| Formula | System | Method | Remark | Result |
|---|---|---|---|---|
| a shorted capacitor of polar (Pca21) Hf0.5Zr0.5O2 (001) between O-ended RuO2(100) electrodes | 8 cation planes thick, ordered alloy, rutile RuO2 strained to fit the film, abrupt single-domain model, polarization counted from cubic fluorite, with 1 O removed for each outermost cation at its top interface, polarized toward the top interface | HSE06 band edges on the r²SCAN+rVV10 line-up | this method missed its lab check; an electrode reconstructed | conduction-band offset from the electrode Fermi level (P away from the interface) 3.97 eV; electron Schottky barrier height with polarization pointing toward the interface 2.79 eV; p-type Schottky barrier with polarisation pointing away from the interface 1.81 eV; hole injection barrier at the electrode to which the polarization points 3.00 eV |
| a shorted capacitor of wurtzite Al0.67Sc0.33N (0001) between Ti-ended TiN(111) electrodes | 8 cation planes thick, ordered alloy with zigzag chains of the rarer cation, rock-salt TiN strained to fit the film, abrupt single-domain model, with Pt in place of the metal of the electrode's first plane at its top interface, polarized away from the top interface | RPBE on r²SCAN+rVV10 geometries | the same calculation in HSE06 missed its lab check; the electrode is strained by up to 5.6%; an electrode reconstructed | conduction-band offset from the electrode Fermi level (P away from the interface) 1.50 eV; electron Schottky barrier height with polarization pointing toward the interface 1.53 eV; p-type Schottky barrier with polarisation pointing away from the interface 1.47 eV; hole injection barrier at the electrode to which the polarization points 1.45 eV |
| (001)-oriented polar orthorhombic HfO2 (space group Pca2_1) between short-circuited titanium-terminated TiN(111) electrodes | 8 cation planes thick, rock-salt TiN strained to fit the film, abrupt single-domain model, polarization counted from cubic fluorite, with 1 O added for each outermost cation at its top interface, polarized toward the top interface | HSE06 band edges on the r²SCAN+rVV10 line-up | this method missed its lab check | conduction-band offset from the electrode Fermi level (P away from the interface) 1.53 eV; electron Schottky barrier height with polarization pointing toward the interface 1.24 eV; p-type Schottky barrier with polarisation pointing away from the interface 4.60 eV; hole injection barrier at the electrode to which the polarization points 4.89 eV |
| parallel-plate capacitor of wurtzite-type Al0.67Sc0.33N(0001) with both Pt(111) plates grounded | film 8 cation layers thick, zigzag-chain ordering of the rarer cation, fcc Pt coherently strained to the film, abrupt monodomain model, top electrode's interface-facing metal layer fully substituted by Ru, P pointing away from the bottom interface | r²SCAN+rVV10 | the same calculation in HSE06 missed its lab check | conduction-band offset from the electrode Fermi level (P away from the interface) 1.82 eV; electron Schottky barrier height with polarization pointing toward the interface 1.85 eV; p-type Schottky barrier with polarisation pointing away from the interface 1.47 eV; hole injection barrier at the electrode to which the polarization points 1.44 eV |
| capacitor stack at 0 V (film: wurtzite Ga0.67Sc0.33N (0001), both electrodes: Re (0001)) | 8 cation layers thick, ordered alloy with zigzag minority-cation chains, hcp Re strained to match the film, single domain | LDA on r²SCAN+rVV10 geometries | the same calculation in HSE06 missed its lab check; an interface reacted | conduction-band offset from the electrode Fermi level (P away from the interface) 1.37 eV; electron Schottky barrier height with polarization pointing toward the interface 1.49 eV; p-type Schottky barrier with polarisation pointing away from the interface 1.68 eV; hole injection barrier at the electrode to which the polarization points 1.56 eV |
| a shorted capacitor of tetragonal (P42/nmc) ZrO2 (100) between Ir(110) electrodes | 8 cation planes thick, clamped to the polar phase's lattice, pseudocubic indices, fourfold axis in the plane along the polar phase's long axis, fcc Ir strained to fit the film, abrupt single-domain model | r²SCAN+rVV10 | the same calculation in HSE06 missed its lab check | mean electron SBH of the two contacts 1.89 eV; (Φp,top + Φp,bottom)/2 2.74 eV |